Calculated properties

DFT (LDA) run on MgHgO2 (space group Amm2) finished: DOS near E_F (about ±0.4 eV) = 0.083 states/eV per atom